DFT results

bare 4H-SiC(11-20) with adsorbed WF<sub>6</sub>, non-dissociative adsorption, θ = 0.93 nm⁻²
functional: r2SCAN+rVV10
remark: partly dissociated, with a bond stretched by over 18%; the gap nearly closes, so it's sensitive to the cell and method; at best metastable, as a reacted form is lower in r2SCAN+rVV10
shortest bond from adsorbate W to surface C: 2.08 Å
shortest bond from adsorbate F to surface Si: 1.69 Å
largest change in W-F bond length on adsorption: 0.477 Å